Crystal; Space group; Method; Net moment [μB per atom]
Ca₃La₂Ge₃; Cmcm; r²SCAN; 0.00
SrRhAsH; P4/nmm; r²SCAN; 0.00
NaBiCu₂O₄; Imm2; r²SCAN; 0.00
perite PbBiO₂Cl; -; GGA-PBE; 0.00
AgRuF₇; P6₃mc; r2SCAN+rVV10; 0.00
Cr2VO6; P42/mnm; r2SCAN+U+rVV10; 0.56
AgPbTeF; P4/nmm; r2SCAN+rVV10; 0.00
Ag2BaSiTe4; I-42m; GGA-PBE; 0.00
NaSrTlSn; F4̄3m; r²SCAN; 0.00
PbHg₂I₆; C2/m; r2SCAN+rVV10; 0.00
Ni₃C₁₄Te₆; P3̄; r2SCAN+rVV10; 0.00
RbNaRuO₃; Cmcm; r²SCAN; 0.00